Computed values

4H-SiC, complex formed by a substitutional Mg impurity at the Si site and a substitutional vanadium impurity at the Si site, 4H polytype, charge 0, spin 1/2, on the hexagonal site of Si and the quasi-cubic site of Si, about C1 symmetry, nucleus: Si with 4 C at 1.86 to 1.89 Å, 1.86 Å from the atom with the most spin | r2SCAN on HSE06 geometries | integrated spin magnetization in the atom's Voronoi volume: 0.001 electrons
monoclinic HfO2 [P21/c], Sc on Hf's site next to Si on Hf's site, charge 0, spin 1/2, about C1 symmetry, nucleus: Hf with 7 O at 2.03 to 2.25 Å, 2.21 Å from the atom with the most spin | DFT-HSE06 (remark: a lower, rearranged state exists) | integrated spin magnetization in the atom's Voronoi volume: -0.016 electrons | s contribution to the site's PAW-sphere spin magnetisation: -0.001 electrons | integrated p spin density inside the atomic PAW sphere: -0.001 electrons | d-orbital spin population in the atom's PAW sphere: -0.015 electrons